Simulation summary

According to harmonic transition-state theory on rev-vdW-DF2, the reaction Mo((CH3)3CN)2(N(CH3)2)2* + O* → Mo((CH3)3CN)2(CH3NCH2)(N(CH3)2)* + OH* on Mo(321) (remark: this method missed its lab check on barriers; only an estimate, as no saddle converged) has a log10 of the site-normalized forward rate constant in s⁻¹ at unit coverages, 200 °C of 2.1, a log10 of the site-normalized forward rate constant in s⁻¹ at unit coverages, 300 °C of 3.8, a log10 of the site-normalized forward rate constant in s⁻¹ at unit coverages, 400 °C of 5.0 and a log10 of the site-normalized backward rate constant in s⁻¹ at unit coverages, 300 °C of -2.3.
According to harmonic transition-state theory on RPBE//rev-vdW-DF2, decomposition of adsorbed Ru(CH3)(CO)2 to adsorbed Ru(CO)2 and adsorbed CH3 on the Ru(0001) surface (remark: no saddle, as the path falls straight to the products) has a base-10 logarithm of the forward reaction rate constant in s⁻¹ at 200 °C of 9.8, a base-10 logarithm of the forward reaction rate constant in s⁻¹ at 300 °C of 10.4, a base-10 logarithm of the forward reaction rate constant in s⁻¹ at 400 °C of 10.8 and a log10 of the site-normalized backward rate constant in s⁻¹ at unit coverages, 300 °C of 10.0.